Calculated properties

According to DFT (PBE), Pd2BaPAs (space group P4mm) has an incompressibility of 58 GPa.